{"formula": "GeSnSSe", "sg": "Pmm2", "xc": "DFT-LDA", "remark": "doubtful: it includes the strain energy of another functional's geometry", "ΔEf [eV/atom]": -0.3}